Computed values

Compound; System; Method; Remark; Energy of the transition state relative to the neutral passivated site alone and H2 in the gas [eV]
N DB with three Ga back bonds near the Si3N4/GaN interfaces on the polar faces; 0.8 Å into the GaN from interface 2, the N face, (000-1), of GaN against Si3N4, total charge 0, reaction: N-H + H′2 → N-H′ + HH′; RPBE; "one path at one site in one model; more than one step, with one saddle converged; not checked against measurements"; 1.99
an N dangling bond (backed by two Si and one Ga) near the interface of Si3N4 on the polar faces of Al0.25Ga0.75N; 1.1 Å into the amorphous Si3N4 from interface 1, the metal face, (0001), of Al0.25Ga0.75N against Si3N4, total charge 0, reaction: N-H + H′2 → N-H′ + HH′; r2SCAN+rVV10; "one path at one site in one model; an end point may not be fully relaxed; more than one step, with one saddle converged; not checked against measurements"; 3.45